Calculated properties

[the study of a defect (r2SCAN, against HSE06's band edges, with one trapped carrier's self-interaction removed)] Cd4Se3S (Pmn21), Zn interstitial (Zn_i): defect formation energy at mid-gap under the most favorable growth conditions = 0.79 eV, midgap interstitial formation energy E_form relative to the elemental phase = 0.44 eV
[DFT (r2SCAN)] Cu2PS4 (I-42m): shear modulus = 17 GPa, modulus of elasticity in tension = 47 GPa
[DFT (r2SCAN)] Li2Cu4S3 (C2/m): shear modulus = 26 GPa, modulus of elasticity in tension = 67 GPa
[r2SCAN+rVV10] perovskite InCrO3: ρ_calc = 6.85 g/cc, decomposition energy ΔE_d (compound minus competing phases) = 33 meV atom⁻¹, cohesion energy = 5.14 eV atom⁻¹
[r2SCAN+rVV10] NiIrCl6 (P-31c): ρ_calc = 4.50 g/cc, decomposition energy ΔE_d (compound minus competing phases) = -27 meV atom⁻¹, cohesion energy = 3.41 eV atom⁻¹
[r2SCAN+rVV10] In2SiTe (I-42d): formation enthalpy = -0.14 eV atom⁻¹
[hybrid DFT (HSE06)] BaGe2P2 (P42mc): calculated minimum vertical gap between the valence and conduction bands = 1.30 eV, calculated band-gap energy (incl. SOC) = 1.24 eV
[DFT-PBEsol] Sc3Te (Cmcm): calculated electronic band gap = 0.00 eV